Calculated properties

Compound	System	Theory	Remark	Result
O vacancy with 2 of its neighboring O swapped for 2 N, near the a-Al2O3/a-InGaZnO4 interface	depth in a-Al2O3 = 0.6 Å, relative to interface 1	HSE06	one site in one model; a lower structure may be missing; involves a charge at which two N have bonded as N2 or its anion; includes a wider rearrangement of the stack; an unsure charge correction; not checked against measurements	passivation energy relative to N2 and O2 molecular reservoirs (negative = exothermic), EF at midgap of amorphous InGaZnO4 3.80 eV
α-cristobalite SiO2(101) with 4.9 single silanols per nm²	band of the O-H stretch of weakly hydrogen-bonded OH bonded to Si (the higher in wavenumber of 2 such; 2 modes per cell) at the reacting site before the step O-H* + Mo(NMe2)4 → O-Mo(NMe2)3* + HNMe2, 1.6 nm² cell	PBEsol	such values missed their lab check in r2SCAN+rVV10	intensity-weighted ⟨ν̃_harm⟩ 3589 cm^-1
a bilayer of GaSe-type Ga2SSe (S-Ga-Ga-Se from the bottom) on GaSe-type Ga2SSe (Se-Ga-Ga-S from the bottom) in AbbA BaaB stacking	sites lettered from the bottom, anions in capitals	HSE06 on r²SCAN+rVV10 geometries	not checked against measurements	valence band edge Ev relative to the upper vacuum level (at fractional position 0.14 along the line from Γ to K) -6.154 eV; proportion of the valence-band-edge state localised in layer 1 from the bottom 50 %; proportion of the valence-band-edge state localised in layer 2 from the bottom 50 %; E_CBM(M) − E_vac (top side) -3.451 eV; layer 1 contribution to the CBM (layers counted from the bottom) 50 %; layer 2 contribution to the CBM (layers counted from the bottom) 50 %
a-InZnO (In:Zn = 1:3)	O atom (bonded to 4 Zn; 2.90 Å from the defect) at an O vacancy holding one H (charge +1; as H on metal; the missing O was bonded to 1 In and 3 Zn; nearest metals Zn at 1.7 Å, Zn at 2.2 Å, In at 2.2 Å, Zn at 2.5 Å and Zn at 3.2 Å)	r2SCAN	not checked against measurements; a learned potential made the glass; without the cell's charged background, about 0.2 eV higher per unit of positive charge; with the core hole its sign may differ	initial-state O 1s core-level binding energy shift relative to the O average in the defect-free film 0.04 eV; initial-state O 1s core-level shift (CLS) from the same atom's binding energy in the pristine structure 0.29 eV